{"compound": "Ca6N3HI2", "space_group": "No. 164", "method": "r2SCAN", "volume [Å³ per atom]": 20.5}
{"compound": "Ca3SnI8", "space_group": "No. 166", "method": "r2SCAN+rVV10", "hole mass (in the ab plane) [m_e]": 1.4}
{"compound": "Ba2CuMnAl2F14", "space_group": "No. 15", "method": "HSE06", "sizes of the largest moments within atomic spheres (Mn) [μB]": 4.30, "sizes of the largest moments within atomic spheres (Cu) [μB]": 0.83}
{"compound": "LaNi2Zn2", "space_group": "No. 139", "method": "r2SCAN", "plasma frequency [eV]": 4.93, "rms Fermi velocity [×10⁵ m/s]": 5.36, "resistivity times mean free path [×10⁻¹⁶ Ω m²]": 11.4, "lowest plasma frequency [eV]": 3.93, "highest plasma frequency [eV]": 5.36, "resistivity times mean free path along best axis [×10⁻¹⁶ Ω m²]": 9.67}
{"compound": "ZrS2Br2", "space_group": "P-1", "method": "r2SCAN+rVV10", "electron mass (at 9° from c) [m_e]": 1.9, "electron mass (at 10° from [1−10]) [m_e]": 4.6, "electron mass (at 11° from [11−1]) [m_e]": 26}
{"compound": "RhCu3", "space_group": "No. 221", "method": "r2SCAN", "plasma frequency [eV]": 5.08, "rms Fermi velocity [×10⁵ m/s]": 4.09, "resistivity times mean free path [×10⁻¹⁶ Ω m²]": 8.24}
{"compound": "HfZrPt2Cu2In2", "space_group": "No. 115", "method": "r2SCAN", "states at the Fermi level [per eV per atom]": 0.34}
{"compound": "BaYTe2F", "space_group": "No. 123", "method": "r2SCAN+rVV10", "shear modulus [GPa]": 28.2, "Young's modulus [GPa]": 71.4, "Poisson ratio": 0.27, "density [g/cm³]": 5.29, "hydrostatic bulk modulus [GPa]": 50.9, "universal anisotropy index": 1.5}